Relaxed structures from a DFT study of Co on In's site in InAlP2 (P-4m2)

They can include metastable forms and reference structures, such as a clean host or a free molecule. Learned potentials proposed many of the starting structures, and made any amorphous part.

A periodic cell (Al12CoIn11P24, charge -4, net moment 2 μB), relaxed in DD-RSH-CAM:
48
Lattice="-4.0164 -8.0328 -5.6938 4.0164 -8.0328 5.6938 -8.0328 4.0164 5.6938" pbc="T T T"
Al -2.08 -10.053 -2.874
Al -5.967 -6.014 -2.882
Al -2.08 -6.009 -2.876
P -1.985 -12.065 -1.564
P -6.042 -8.028 -1.566
P -2.011 -8.03 -1.567
P -2.004 -4.002 -1.555
P -6.046 -4.015 -1.55
In -4.028 -8.032 -0.016
In -0.01 -8.035 0
Co -11.937 -4.044 -0.027
In -8.118 -4.009 -0.044
In -4.022 -3.995 -0.002
In 0 -12.144 0.058
In -0.018 -3.931 0.063
P -0.004 -14.214 1.486
P -4.011 -10.043 1.539
P -0.013 -1.857 1.495
P 0.012 -10.053 1.551
P -8.062 -6.008 1.556
P -4.026 -6.02 1.555
P 0.01 -6.017 1.555
P -8.056 -2.014 1.557
P -4.016 -1.988 1.564
Al -2.003 -10.045 2.84
Al -6.047 -6.036 2.842
Al -2.004 -6.032 2.845
Al -6.037 -1.989 2.841
Al -1.957 -2.012 2.817
Al -6.018 -10.081 2.85
Al 2.007 -9.975 2.891
Al 2.01 -6.097 2.892
P -6.118 -12.05 4.133
P -6.039 -8.047 4.13
P -1.997 -8.039 4.137
P -6.028 -4.015 4.126
P -2.007 -4.018 4.133
P -6.055 0.016 4.137
P 2.175 -8.039 4.228
In 0.096 -8.031 5.638
In -4.014 -8.039 5.687
In -4.012 -4.014 5.698
In 0.022 -4.042 5.687
In -4.032 0.014 5.689
P -4.023 -6.029 7.245
P 0.015 -6.048 7.247
P -4.024 -1.999 7.244
Al -1.997 -5.988 8.541

A periodic cell (Al12CoIn11P24, charge -3, net moment 1 μB), relaxed in DD-RSH-CAM with forces of up to 0.14 eV/Å left:
48
Lattice="-4.0164 -8.0328 -5.6938 4.0164 -8.0328 5.6938 -8.0328 4.0164 5.6938" pbc="T T T"
Al -2.068 -10.059 -2.872
Al -5.951 -6.025 -2.891
Al -2.063 -6.017 -2.875
P -1.986 -12.071 -1.564
P -6.031 -8.035 -1.568
P -1.998 -8.038 -1.565
P -6.024 -4.027 -1.558
P -1.988 -4.007 -1.563
In -8.108 -4.023 -0.063
In -3.99 -12.072 -0.001
In -4.014 -8.046 -0.012
In -0.012 -8.037 0.011
In -4.004 -4.007 -0.01
In -0.001 -12.157 0.055
In -0.008 -3.92 0.056
P 0.019 -14.223 1.488
P 0.008 -10.074 1.536
P 0.005 -6 1.54
P 0.012 -1.854 1.489
P -4.017 -10.048 1.557
P -8.048 -6.011 1.553
P -4.019 -6.03 1.554
P -8.039 -2.035 1.555
P -4.004 -2.001 1.56
Al -1.994 -10.052 2.843
Al -6.039 -6.042 2.846
Al -1.997 -6.041 2.845
Al -6.026 -2.002 2.844
Al -1.938 -2.011 2.809
Al -6.019 -10.12 2.89
Al 2.004 -10.004 2.862
Al 2.002 -6.075 2.862
P -6.038 -8.057 4.132
P -6.031 -4.023 4.138
P -1.996 -4.023 4.13
P -6.047 0.014 4.132
P -6.172 -12.06 4.226
P -1.995 -8.044 4.15
P 2.098 -8.04 4.153
In -4.023 -8.05 5.694
In 0.084 -8.036 5.659
Co 3.942 -8.04 5.652
In -4.005 -4.021 5.696
In -4.026 0.004 5.687
P -4.005 -6.037 7.249
P -4.008 -2.007 7.25
P 0.014 -6.048 7.252
Al -1.991 -5.963 8.574

A periodic cell (Al12CoIn11P24, charge -3, net moment 3 μB), relaxed in DD-RSH-CAM:
48
Lattice="-4.0164 -8.0328 -5.6938 4.0164 -8.0328 5.6938 -8.0328 4.0164 5.6938" pbc="T T T"
Al -2.046 -10.052 -2.867
Al -5.988 -6.029 -2.869
Al -2.047 -6.025 -2.868
P -1.991 -12.062 -1.564
P -6.032 -8.038 -1.565
P -2.015 -8.039 -1.567
P -6.03 -4.027 -1.553
P -2.001 -4.018 -1.561
In -3.996 -12.067 0.001
In 0.005 -12.105 0.025
In -4.022 -8.044 -0.002
In -0.006 -8.039 -0.006
In -8.088 -4.023 -0.037
In -4.012 -4.011 0.001
In -0.006 -3.972 0.028
Co -0.002 -0.007 -0.003
P -0.002 -14.161 1.504
P -0.001 -1.915 1.506
P 0.006 -10.052 1.551
P -4.015 -10.05 1.559
P -8.046 -6.02 1.553
P -4.016 -6.03 1.556
P 0.009 -6.026 1.55
P -8.044 -2.024 1.552
P -4.011 -2.001 1.56
Al -2.001 -10.053 2.847
Al -6.034 -6.038 2.841
Al -1.999 -6.033 2.845
Al -6.031 -2.006 2.839
Al -1.97 -2.013 2.826
Al -6.026 -10.086 2.863
Al 2.014 -10.016 2.864
Al 2.016 -6.066 2.864
P -6.03 -8.049 4.127
P -1.992 -8.041 4.136
P -6.026 -4.023 4.126
P -1.996 -4.021 4.132
P -6.043 0.003 4.128
P -6.13 -12.058 4.174
P 2.114 -8.041 4.177
In -4.013 -8.046 5.688
In 0.06 -8.036 5.666
In -4.009 -4.021 5.69
In -4.028 0.002 5.687
P -4.013 -6.035 7.241
P -4.013 -2.008 7.242
P 0.006 -6.043 7.255
Al -2.006 -5.997 8.553

A periodic cell (Al12CoIn11P24, net moment 4 μB), relaxed in DD-RSH-CAM:
48
Lattice="-4.0164 -8.0328 -5.6938 4.0164 -8.0328 5.6938 -8.0328 4.0164 5.6938" pbc="T T T"
Al -6.022 -6.044 -2.858
Al -2.024 -6.029 -2.865
P -2.005 -12.051 -1.564
P -6.031 -8.04 -1.551
P -2.006 -8.025 -1.553
P -6.042 -4.03 -1.561
P -2.021 -4.022 -1.569
In -4.004 -12.057 0.003
In -4.017 -8.034 0.004
In 0.001 -8.038 0.001
In -8.087 -4.013 -0.023
In -4.027 -4.012 -0.002
In -0.013 -3.968 -0.017
P -0.001 -14.151 1.517
P -8.04 -2.008 1.545
P -0.009 -1.922 1.533
P 0.016 -10.068 1.551
P -4.022 -10.048 1.558
P -8.035 -6.011 1.55
P -4.013 -6.019 1.555
P 0.015 -6.004 1.554
P -4.02 -2.003 1.552
Al -2.003 -10.058 2.834
Al -10.044 -6.007 2.84
Al -6.023 -6.019 2.847
Al -1.998 -6.029 2.848
Al -6.033 -1.997 2.839
Al -2.005 -2.01 2.841
Al -6.029 -10.062 2.856
Al 2.017 -10.024 2.863
P -6.014 -8.036 4.127
P -1.978 -8.049 4.126
P -6.029 -4.005 4.133
P -1.998 -4.018 4.135
P -6.036 0.016 4.131
P -6.128 -12.041 4.174
P 2.105 -8.036 4.174
In -8.021 -8.079 5.676
In -3.995 -8.033 5.684
In 0.054 -8.034 5.68
In -4.014 -4.02 5.69
In -4.029 0.011 5.693
Co -8.033 4.008 5.687
P -4.021 -6.03 7.241
P -0.003 -6.033 7.246
P -4.011 -2.004 7.234
Al -2.022 -5.996 8.546
Al -5.999 -2.022 8.55

A periodic cell (Al12CoIn11P24, charge +1, net moment 3 μB), relaxed in DD-RSH-CAM:
48
Lattice="-4.0164 -8.0328 -5.6938 4.0164 -8.0328 5.6938 -8.0328 4.0164 5.6938" pbc="T T T"
Al -6.047 -6.051 -2.844
Al -2.01 -6.04 -2.841
P -2.009 -12.05 -1.565
P -6.067 -4.035 -1.559
P -2.045 -4.018 -1.554
P -6.034 -8.031 -1.536
P -2.015 -8.032 -1.531
In -4.009 -12.053 -0.002
In -4.027 -8.035 0.018
In -8.091 -4.013 0.019
In -4.051 -4.017 0.017
P -0.003 -14.173 1.546
P -0.011 -1.898 1.548
P -4.005 -10.054 1.556
P 0.008 -10.078 1.552
P -8.042 -6.025 1.555
P -4.009 -6.024 1.562
P 0.02 -5.994 1.562
P -8.045 -1.999 1.551
P -4.026 -2.004 1.558
Al -2.006 -10.059 2.849
Al -6.016 -10.046 2.836
Al -10.035 -5.999 2.849
Al -6.022 -6.017 2.841
Al -6.038 -2.006 2.848
Al -1.996 -6.016 2.852
Al -2.02 -1.99 2.856
P -6.115 -12.049 4.135
P -6.005 -8.036 4.121
P -1.956 -8.041 4.123
P 2.098 -8.042 4.141
P -6.022 -4.015 4.134
P -1.992 -4.007 4.13
P -6.03 0.016 4.124
In -8.016 -8.094 5.655
In -3.986 -8.039 5.675
In 0.063 -8.037 5.704
In -8.023 -4.017 5.684
In -4.008 -4.007 5.678
In -4.033 0.009 5.693
In -8.04 0.056 5.659
P -4.023 -6.025 7.216
P -0.007 -6.025 7.242
P -4.001 -2.004 7.235
Al -6.009 -6.033 8.531
Al -2.036 -6.019 8.519
Al -5.982 -2.005 8.533
Co -4.007 -4.015 11.357
